Calculated properties

[HSE06 on r2SCAN geometries] a-InGaZnO4 (low density, 4.75 g/cc), O atom (bonded to 2 In and 1 Zn; 3.91 Å from the defect) at an O vacancy (charge +2; the missing O was bonded to 2 In and 1 Ga; nearest metals In at 2.1 Å, In at 2.3 Å, Ga at 2.7 Å, Ga at 3.3 Å and Ga at 3.9 Å) (remark: such values missed their lab check; a learned potential made the glass): nuclear quadrupole coupling constant C_Q of ¹⁷O = 4.11 MHz
[HSE06 on r2SCAN geometries] amorphous oxide of In and Zn in the atomic ratio 1:5, O atom (bonded to 4 Zn; 2.98 Å from the defect) at interstitial H (charge -1; as H on metal; nearest metals Zn at 1.7 Å, Zn at 1.9 Å, Zn at 2.3 Å, Zn at 2.6 Å and Zn at 3.1 Å) (remark: such values missed their lab check; a learned potential made the glass; usually not the lowest form at this charge): nuclear quadrupole coupling constant C_Q of ¹⁷O = 2.72 MHz
[HSE06 on r2SCAN geometries] amorphous In-Zn oxide (In:Zn = 1:1), O atom (bonded to 3 In and 1 Zn; 2.72 Å from the defect) at an O vacancy holding one H (charge +1; as H on metal; the missing O was bonded to 1 In and 3 Zn; nearest metals Zn at 1.7 Å, In at 2.2 Å, Zn at 2.4 Å, Zn at 2.5 Å and In at 3.3 Å) (remark: such values missed their lab check; a learned potential made the glass): nuclear quadrupole coupling constant C_Q of ¹⁷O = -2.11 MHz
[r²SCAN] amorphous oxide of In and Zn in the atomic ratio 2:1, O atom (bonded to 3 In and 1 Zn at 2.03 to 2.23 Å), sample 2, generated by quenching, no defect introduced (remark: such values missed their lab check; a learned potential made the glass): nuclear quadrupole coupling constant C_Q of ¹⁷O = 3.02 MHz, ηQ = 0.85
[HSE06 on r2SCAN geometries] amorphous 1:1:2 indium-gallium-zinc oxide, O atom (bonded to 1 Ga and 2 Zn; 3.08 Å from the defect) at an O vacancy holding two H (charge +2; as one H on metal and a hydroxyl; the missing O was bonded to 1 In, 1 Ga and 2 Zn; nearest metals In at 2.0 Å, Zn at 2.2 Å, Zn at 2.4 Å, Ga at 2.6 Å and Zn at 3.5 Å) (remark: such values missed their lab check; a learned potential made the glass; includes a lasting rearrangement of the glass): nuclear quadrupole coupling constant C_Q of ¹⁷O = 5.22 MHz
[HSE06 on r2SCAN geometries] amorphous oxide of In and Zn in the atomic ratio 5:1, O atom (bonded to 3 In and 1 Zn at 2.01 to 2.34 Å), sample 2, generated by quenching, no defect introduced (remark: such values missed their lab check; a learned potential made the glass): nuclear quadrupole coupling constant C_Q of ¹⁷O = 2.08 MHz
[HSE06 on r2SCAN geometries] amorphous 2:1:1 indium-gallium-zinc oxide, O atom (bonded to 1 In, 1 Ga and 1 Zn at 1.79 to 2.10 Å), sample 7, generated by quenching, no defect introduced (remark: such values missed their lab check; a learned potential made the glass): nuclear quadrupole coupling constant C_Q of ¹⁷O = 5.51 MHz
[HSE06 on r2SCAN geometries] amorphous In-Ga-Zn oxide (In:Ga:Zn = 1:3:2), O atom (bonded to 1 In and 2 Zn; 2.97 Å from the defect) at interstitial H (charge -1; as a hydroxyl; nearest metals Ga at 2.4 Å, Ga at 2.5 Å, Zn at 2.6 Å, Zn at 2.7 Å and In at 2.8 Å) (remark: such values missed their lab check; a learned potential made the glass; metals trap two of the electrons, and in HSE06 such forms are almost never as stable as charge +1; the sign means little, as η is near 1): nuclear quadrupole coupling constant C_Q of ¹⁷O = -4.95 MHz
[HSE06 on r2SCAN geometries] amorphous oxide of In and Zn in the atomic ratio 1:3, O atom (neighbours Zn at 1.90 Å (which has 4 O), Zn at 1.92 Å (4 O), Zn at 2.01 Å (4 O), In at 2.36 Å (6 O); H at 2.27 Å; 2.27 Å from the defect) at interstitial H (charge -1; as H on metal; nearest metals Zn at 1.6 Å, Zn at 1.7 Å, In at 2.7 Å, Zn at 2.7 Å and In at 2.8 Å) (remark: such values missed their lab check; a learned potential made the glass; usually not the lowest form at this charge): nuclear quadrupole coupling constant C_Q of ¹⁷O = 3.15 MHz, ηQ = 0.43
[LAK on r2SCAN geometries] amorphous 5:1:3 indium-gallium-zinc oxide, O atom (bonded to 3 In and 1 Zn; 3.40 Å from the defect) at an O vacancy holding one H (charge -1; as H on metal; the missing O was bonded to 1 Ga and 2 Zn; nearest metals In at 1.6 Å, In at 1.8 Å, Zn at 1.9 Å, Zn at 3.5 Å and In at 3.6 Å) (remark: such values missed their lab check; a learned potential made the glass; it may ionize in a larger cell; metals trap two of the electrons, and in HSE06 such forms are almost never as stable as charge +1): nuclear quadrupole coupling constant C_Q of ¹⁷O = 1.71 MHz
[LAK on r2SCAN geometries] amorphous 1:4:1 indium-gallium-zinc oxide, O atom (bonded to 1 Ga and 3 Zn; 3.51 Å from the defect) at an O vacancy holding one H (charge -1; as H on metal; the missing O was bonded to 3 Ga; nearest metals Ga at 1.8 Å, Ga at 2.0 Å, Ga at 2.3 Å, In at 2.8 Å and Ga at 2.9 Å) (remark: such values missed their lab check; a learned potential made the glass; metals trap two of the electrons, and in HSE06 such forms are almost never as stable as charge +1; includes a lasting rearrangement of the glass): nuclear quadrupole coupling constant C_Q of ¹⁷O = 3.35 MHz
[r²SCAN] amorphous In-Ga-Zn oxide (In:Ga:Zn = 4:1:1), O atom (bonded to 2 In and 1 Ga; 3.59 Å from the defect) at interstitial H (charge -1; as a hydroxyl; nearest metals Ga at 2.3 Å, In at 2.4 Å, In at 2.6 Å, Zn at 2.7 Å and In at 2.7 Å) (remark: such values missed their lab check; a learned potential made the glass; metals trap two of the electrons, and in HSE06 such forms are almost never as stable as charge +1): nuclear quadrupole coupling constant C_Q of ¹⁷O = 5.49 MHz, ηQ = 0.48
[HSE06 on r2SCAN geometries] amorphous In-Ga-Zn oxide (In:Ga:Zn = 2:1:3), O atom (bonded to 1 In and 3 Zn at 1.95 to 2.19 Å), defect-free, quenched sample 2 (remark: such values missed their lab check; a learned potential made the glass): nuclear quadrupole coupling constant C_Q of ¹⁷O = -1.25 MHz
[LAK on r2SCAN geometries] amorphous Ga2O3, O atom (bonded to 3 Ga; 3.18 Å from the defect) at an O vacancy holding one H (charge -1; as H on metal; the missing O was bonded to 3 Ga; nearest metals Ga at 1.3 Å, Ga at 1.6 Å, Ga at 2.6 Å, Ga at 3.5 Å and Ga at 3.5 Å) (remark: such values missed their lab check; a learned potential made the glass; metals trap two of the electrons, and in HSE06 such forms are almost never as stable as charge +1; the sign means little, as η is near 1): nuclear quadrupole coupling constant C_Q of ¹⁷O = -4.79 MHz
[LAK on r2SCAN geometries] amorphous In-Ga-Zn oxide (In:Ga:Zn = 1:2:1), O atom (bonded to 3 Ga; 2.60 Å from the defect) at interstitial H (charge -1; as H on metal; nearest metals Ga at 1.7 Å, Zn at 1.7 Å, Ga at 2.5 Å, Zn at 2.7 Å and Ga at 3.0 Å) (remark: such values missed their lab check; a learned potential made the glass; usually not the lowest form at this charge; includes a lasting rearrangement of the glass): nuclear quadrupole coupling constant C_Q of ¹⁷O = 5.11 MHz
[r²SCAN] amorphous oxide of In and Ga in the atomic ratio 1:1, O atom (bonded to 2 In and 2 Ga; 3.97 Å from the defect) at interstitial H (charge -1; as H on metal; nearest metals Ga at 1.6 Å, Ga at 2.0 Å, Ga at 2.8 Å, In at 3.2 Å and In at 3.2 Å) (remark: such values missed their lab check; a learned potential made the glass; usually not the lowest form at this charge): nuclear quadrupole coupling constant C_Q of ¹⁷O = 3.74 MHz, ηQ = 0.29
[LAK on r2SCAN geometries] amorphous oxide of Ga and Zn in the atomic ratio 1:5, O atom (bonded to 1 Ga and 3 Zn at 1.85 to 2.05 Å), sample 2, generated by quenching, no defect introduced (remark: such values missed their lab check; a learned potential made the glass): nuclear quadrupole coupling constant C_Q of ¹⁷O = -2.20 MHz
[HSE06 on r2SCAN geometries] amorphous oxide of Ga and Zn in the atomic ratio 2:1, O atom (bonded to 3 Ga; 3.08 Å from the defect) at an O vacancy holding one H (charge +1; as H on metal; the missing O was bonded to 3 Ga; nearest metals Ga at 1.8 Å, Ga at 2.0 Å, Ga at 2.3 Å, Ga at 3.3 Å and Zn at 3.4 Å) (remark: such values missed their lab check; a learned potential made the glass; the sign means little, as η is near 1): nuclear quadrupole coupling constant C_Q of ¹⁷O = 4.98 MHz
[r²SCAN] amorphous 2:2:1 indium-gallium-zinc oxide, O atom (bonded to 1 In, 1 Ga and 1 Zn at 1.84 to 2.17 Å), sample 3, generated by quenching, no defect introduced (remark: such values missed their lab check; a learned potential made the glass; the sign means little, as η is near 1): nuclear quadrupole coupling constant C_Q of ¹⁷O = 3.64 MHz, ηQ = 0.92
[HSE06 on r2SCAN geometries] amorphous 4:2:3 indium-gallium-zinc oxide, O atom (bonded to 3 In and 1 Ga; 2.78 Å from the defect) at an O vacancy holding one H (charge +1; as H on metal; the missing O was bonded to 3 In and 1 Zn; nearest metals In at 2.1 Å, In at 2.3 Å, Zn at 2.3 Å, In at 2.4 Å and Zn at 3.2 Å) (remark: such values missed their lab check; a learned potential made the glass): nuclear quadrupole coupling constant C_Q of ¹⁷O = 2.06 MHz
[r2SCAN with semicore states] amorphous In2O3, O atom (bonded to 3 In at 2.06 to 2.16 Å), sample 3, generated by quenching, no defect introduced (remark: such values missed their lab check; a learned potential made the glass): nuclear quadrupole coupling constant C_Q of ¹⁷O = -4.98 MHz
[HSE06 on r2SCAN geometries] amorphous Ga-Zn oxide (Ga:Zn = 5:1), O atom (bonded to 3 Ga at 1.86 to 1.97 Å), defect-free, quenched sample 1 (remark: such values missed their lab check; a learned potential made the glass): nuclear quadrupole coupling constant C_Q of ¹⁷O = 5.84 MHz
[LAK on r2SCAN geometries] amorphous 1:3:6 indium-gallium-zinc oxide, O atom (bonded to 1 In and 3 Zn; 3.92 Å from the defect) at interstitial H (charge +1; as a hydroxyl; nearest metals Zn at 2.5 Å, Zn at 2.5 Å, In at 2.7 Å, Ga at 2.9 Å and Zn at 3.0 Å) (remark: such values missed their lab check; a learned potential made the glass; the structure isn't a minimum in HSE06): nuclear quadrupole coupling constant C_Q of ¹⁷O = 2.47 MHz
[r²SCAN] amorphous 1:1:4 indium-gallium-zinc oxide, O atom (bonded to 1 Ga and 2 Zn; 3.65 Å from the defect) at an O vacancy (charge +2; the missing O was bonded to 1 In and 3 Zn; nearest metals In at 1.6 Å, Zn at 2.5 Å, Zn at 2.5 Å, Zn at 2.7 Å and Ga at 3.0 Å) (remark: such values missed their lab check; a learned potential made the glass): nuclear quadrupole coupling constant C_Q of ¹⁷O = -4.54 MHz, ηQ = 0.73